When ordered K₀.₆Na₀.₄I (Immm) is calculated with SevenNet-l3i5 (machine-learned potential), the formation energy from the elements is -1.50 eV per atom. When Al1 In5 Sb6 (P31m) is calculated with GGA-PBEsol, the formation energy from the elements is -0.07 eV per atom. When shandite-type Rh₃In₂S₂ is calculated with mBEEF, the formation energy from the elements is -0.57 eV per atom. We ran HSE06 on Ir1 Rh2 (I4₁/amd) (remark: doubtful: it includes the strain energy of another functional's geometry) and found that its formation energy from the elements is -0.01 eV per atom. When pilsenite (Bi4Te3) (R-3m) is calculated with LDA (remark: doubtful: it includes the strain energy of another functional's geometry), the formation energy from the elements is -0.15 eV per atom. When Sc8Co3Au3Cu2 (I4/mmm) is calculated with GGA-PBEsol, the formation energy from the elements is -0.46 eV per atom. We ran TM on RhZn2Ga (P63/mmc) (remark: doubtful: it includes the strain energy of another functional's geometry) and found that its formation energy from the elements is -0.32 eV per atom. We ran r2SCAN+SOC on Pd2 S2 Y7 (Imm2) (remark: doubtful: it includes the strain energy of another functional's geometry) and found that its formation energy from the elements is -1.13 eV per atom. We ran LDA on S1 Sb1 Sc4 Te3 (Cm) (remark: doubtful: it includes the strain energy of another functional's geometry) and found that its formation energy from the elements is -1.40 eV per atom. When C1 Ga1 Mn1 Ti1 (P6₃mc) is calculated with GGA-PBEsol, the formation energy from the elements is -0.52 eV per atom. When Hf2 S5 Te1 Zr1 (P1) is calculated with r2SCAN+rVV10 (remark: doubtful: it includes the strain energy of another functional's geometry), the formation energy from the elements is -1.72 eV per atom. We ran PET-OMat-S (machine-learned potential) on Al1 Co1 Ga1 Hf1 Ir2 Ti2 (I2₁2₁2₁) (remark: doubtful: it relaxed to a cell whose proportions differ from the given one's by over 8%) and found that its formation energy from the elements is -0.64 eV per atom. When Cr1 Rh2 (Cmcm) is calculated with r²SCAN, the formation energy from the elements is 0.00 eV per atom. When a sheet of Sn3S4Se2 (C2/m) (1 layer) is calculated with rev-vdW-DF2, the formation energy from the elements is -0.38 eV per atom. When O8 Sc1 Ta2 Y1 (P2) is calculated with HSE06, the formation energy from the elements is -3.39 eV per atom. When ordered Ga₀.₅Al₀.₁₂₅In₀.₃₇₅As₀.₇₅Sb₀.₂₅ (Cm) is calculated with GGA-PBEsol, the formation energy from the elements is -0.20 eV per atom. When ordered Rb₀.₅Li₀.₅Cl (P4/nmm) is calculated with r²SCAN, the formation energy from the elements is -2.15 eV per atom. We ran r2SCAN+D3(BJ)-ATM on Cu1 Sc1 Y1 (I4mm) and found that its formation energy from the elements is -0.13 eV per atom. When Ba1 P1 Ru1 Zn1 (P4/nmm) is calculated with GGA-PBEsol, the formation energy from the elements is -0.63 eV per atom. When ordered Mg₀.₅Zn₀.₂₅Cd₀.₂₅S (Cm) is calculated with LDA (remark: doubtful: it includes the strain energy of another functional's geometry), the formation energy from the elements is -1.14 eV per atom. When Cu1 Mg5 Rh6 (Immm) is calculated with WC (remark: doubtful: it includes the strain energy of another functional's geometry), the formation energy from the elements is -0.31 eV per atom. When Fe1 Sc1 Si2 Zr1 (C2/m) is calculated with LDA (remark: doubtful: it includes the strain energy of another functional's geometry), the formation energy from the elements is -0.92 eV per atom. We ran PET-OMat-S (machine-learned potential) on Mo1 Nb1 Pt4 (Pmmm) and found that its formation energy from the elements is -0.54 eV per atom. When Ga1 In2 Pt5 (Pbam) is calculated with HSE06, the formation energy from the elements is -0.66 eV per atom.